Computed values

Compound & Space group & System & Theory & Remark & Result \\
\hline
AlGaWO$_{6}$ & No. 163 & - & r²SCAN & - & crystal density 7.014 g/cc; average nearest-neighbor distance 1.934 Å; lattice parameter a 4.897 Å; length of lattice vector c 8.584 Å; mean distance d$_{avg}$ of the 6 nearest atoms from the Al site 1.942 Å \\
Sr$_{3}$GeO & No. 62 & under biaxial strain of -0.75% in the (001) plane & sX-LDA & - & computed minimum direct energy gap 0.415 eV \\
Hg$_{6}$TeS$_{3}$Se$_{2}$ & - & sheet, +0.8% in-plane biaxial strain & HSE06@PBE & - & computed minimum direct energy gap 0.986 eV \\
Sc$_{6}$InBAl$_{4}$N$_{12}$ & No. 8 & - & PBEsol & - & hole effective mass (harmonic mean over directions) 0.681 m_0 \\
Au$_{4}$CdHgBr$_{8}$ & No. 38 & lattice fixed to that of Ag$_{4}$CdHgBr$_{8}$ & HSE06 & - & computed minimum direct energy gap 2.029 eV; median photon energy of the optical transitions 6.932 eV \\
Au$_{3}$TeSe$_{3}$Br & No. 160 & - & r²SCAN & - & formation energy 0.00 eV atom⁻¹ \\
manganese(II) fluoride (MnF$_{2}$) & No. 139 & - & PBEsol+SOC & - & net magnetization 0.00 Bohr magnetons per atom \\
C4S6 & P21/c & - & r2SCAN+D3(BJ) & - & shortest center-to-vertex distance in the C coordination polyhedron 1.377 Å; longest C bond length in the first coordination shell 1.762 Å \\
In$_{4}$SiO$_{8}$ & No. 12 & - & HSE06 & - & computed E$_{g}$ 2.79 eV \\
HfMgTi$_{2}$Bi$_{2}$ & No. 107 & - & SevenNet-0 (machine-learned potential) & - & V/N 23.3 A^3/atom \\
Mn$_{3}$P$_{4}$ & No. 71 & - & PBEsol+DMFT & - & max. long-lived d moment (PM state) 3.491 μB; max. d-shell μ$_{inst}$ 3.649 μB \\
Zn$_{8}$S$_{3}$O$_{2}$SeTe$_{2}$ & No. 25 & - & SevenNet-l3i5 (machine-learned potential) & - & formation energy -0.72 eV atom⁻¹ \\
RhSnTe & No. 14 & at 1.5 gigapascals & M05-2X & - & computed minimum direct energy gap 2.734 eV \\
arsenic trifluoride (AsF$_{3}$) & No. 194 & - & HSE06 & - & optical absorption threshold at 10 per micron 4.943 eV; power reflection coefficient at 589 nm 11.77 %; index of refraction n for 589 nm light 2.045; k at 589 nm 0.000; index of refraction n for 193 nm light 2.769; k at 193 nm 1.115 \\
Co$_{4}$Cu$_{3}$ & No. 166 & - & SevenNet-l3i5 (machine-learned potential) & without LO-TO splitting & highest phonon wavenumber at q = 0 (without LO–TO splitting) 340 cm^-1 \\
Co3GaAl2 & I4/mmm & I4/mmm order with 67% unlike pairs & PBEsol & - & DOS near E$_{F}$ (about ±0.4 eV) 0.545 states/eV per atom; total energy with respect to the P4/mmm-ordered phase -0.010 meV/atom \\